Calculated properties

[TASK on r²SCAN+rVV10 geometries] a shorted capacitor of wurtzite Al0.67Sc0.33N (0001) between Ti-ended TiN(111) electrodes, 8 cation planes thick, ordered alloy with zigzag chains of the rarer cation, rock-salt TiN strained to fit the film, abrupt single-domain model, with Nb in place of the metal of the electrode's first plane at its top interface, polarized away from the top interface (remark: not checked against measurements; the electrode is strained by up to 5.6%): shift of the top interface's electron barrier from the unmodified interface's = 0.02 eV
[r²SCAN+rVV10] parallel-plate capacitor of wurtzite-type Al₀.₆₇Sc₀.₃₃N(0001) with both Pt(111) plates grounded, 8-cation-plane film, zigzag-chain ordered alloy, fcc Pt electrodes strained in-plane to match the film, sharp interfaces, single domain, W monolayer in place of the interfacial Pt plane of the top electrode, P directed away from the top interface (remark: not checked against measurements): shift of the top interface's electron barrier from the unmodified interface's = -1.18 eV